Computed values

r2SCAN gives tetragonal francium tantalum nitride FrTaN2 [I-42d, No. 122] an energy spacing of the two uppermost valence bands of 0.00 eV.
r2SCAN+rVV10 gives rhombohedral PbInSeI [R3m, No. 160] an energy spacing of the two uppermost valence bands of 1.95 eV.
r2SCAN+rVV10 gives monoclinic CsHgBr2F [P21/m, No. 11] an energy spacing of the two uppermost valence bands of 0.14 eV.
r2SCAN+rVV10 gives orthorhombic SrLaCuTe2Se [Cmcm, No. 63] an energy spacing of the two uppermost valence bands of 0.00 eV.